Q: What does r2SCAN give for substitutional Ga on the Sn site (Ga_{Sn}) (4-fold site) in orthorhombic Sn3Rh4Ca2Sb (C222) (1 in 9)?
A: The density of states within about 0.4 eV of the Fermi level is 0.475 states/eV per atom.

Q: What does WC give for monoclinic Al4W (Cm)?
A: The density of states within about 0.4 eV of the Fermi level is 0.332 states/eV per atom.

Task: estimate the HSE06 result for a (001)-oriented surface of orthorhombic Ga6Mn5 (Immm) (5.9 Å film) (remark: doubtful).
Answer: spin polarisation near the Fermi level -34.04 %

Task: estimate the r2SCAN result for the (001) surface of Hf5TaRu6 (Immm) (6.8 Å film).
Answer: mean distance to the nearest neighbour 2.707 Å, distance between the film's outermost nuclei 4.577 Å and shortest distance between two atoms 2.625 Å